Calculated properties

| Formula | Symmetry | Theory | Remark | Result |
|---|---|---|---|---|
| rhombohedral Sb2SeS2 | #166 | AMSET without the carriers' screening of phonons (r²SCAN's bands fitted to HSE06's, with spin-orbit coupling) | - | Seebeck coefficient with 10¹⁹ holes per cm³ at 600 K by AMSET 385 μV/K; rate at which polar phonons scatter holes in the pure crystal at 600 K 138.0 per ps |
| tetragonal La2GeS | #141 | Boltzmann equation in r²SCAN | - | share of the lattice thermal conductivity that is tunnelling between modes at 300 K by the Boltzmann equation in r2SCAN 1.45 %; mean width of the phonons, as a share of their frequency, at 300 K by the Boltzmann equation in r2SCAN 0.83 % |
| kesterite CZTS | - | HSE | - | computed band gap 1.3 eV |
| trigonal HfSeS(11-20) surface | #156 | r²SCAN+rVV10 | - | surface energy 1.0 J/m² |
| monoclinic In2Sn(201) surface | #12 | r²SCAN+rVV10 | - | work function 4.2 eV |
| chalcopyrite BeSnAs2 | - | HSE | - | lattice thermal conductivity in its best direction at 300 K by the Boltzmann equation in HSE06 28.20 W/(m K); rise in the lattice thermal conductivity in HSE06 at 300 K with one isotope of each element 7.2 % |
| Nd2MnGa6 | Fm-3m | Meep, on r²SCAN | - | wire-grid extinction ratio at 365 nm 33.6 dB; wire-grid transmittance at 365 nm 67 % |
| orthorhombic BaNd2NiO5 | #71 | r²SCAN+U | without scattering by spins | lattice thermal conductivity along a at 300 K by the Boltzmann equation in r2SCAN+U 3.03 W/(m K); lattice thermal conductivity along b at 300 K by the Boltzmann equation in r2SCAN+U 1.80 W/(m K); lattice thermal conductivity along c at 300 K by the Boltzmann equation in r2SCAN+U 1.41 W/(m K); lattice thermal conductivity in its best direction at 300 K by the Boltzmann equation in r2SCAN+U 3.03 W/(m K); mean lattice thermal conductivity with one isotope of each element at 300 K by the Boltzmann equation in r2SCAN+U 2.09 W/(m K) |
| antiperovskite Ho3InN | - | r²SCAN+rVV10 | 4f moments left out | net magnetic moment 0.0 μB per atom |
| monoclinic In2V2O7 | #12 | r²SCAN+U | - | free path beyond which half of the heat is carried at 300 K by the Boltzmann equation in r2SCAN+U 27.4 nm; share of the heat-carrying phonons' scattering that is by four-phonon collisions at 300 K by the Boltzmann equation in r2SCAN+U 7.5 %; share of the lattice thermal conductivity in r2SCAN+U at 300 K that is left in grains of 50 nm 64.2 % |
| orthorhombic Ca2Pd2Bi(011) surface | #71 | r²SCAN | - | work function 4.2 eV |
| trigonal YAl2Ge2 | #164 | r²SCAN | - | root-mean-square Fermi velocity 8.11 10⁵ m/s; plasma frequency along a 5.78 eV; plasma frequency along b 5.78 eV; plasma frequency along c 1.81 eV |